Calculated properties

Within RPBE, an O vacancy near the interface of SiO2 on Si(001) (model 3) (0.1 Å into the amorphous SiO2 from interface 1, total charge 0, reaction: Si-Si + H2O → Si-OH + H-Si) (remark: one path at one site in one model; not checked against measurements) is found to have a barrier for the forward reaction of 1.70 eV, an activation energy of the reverse reaction of 2.17 eV and an energy difference between final and initial states, E_f − Ei of -0.47 eV.
an unsaturated bond on a Si atom bonded to three C atoms, close to the interface of SiO₂ on 4H-SiC(1-100) (0.2 Å into the 4H-SiC from interface 1, total charge 0, reaction: Si• + H2O → Si-OH + H) was studied in r2SCAN (remark: one path at one site in one model; not checked against measurements), where its barrier for the forward reaction equals 1.07 eV.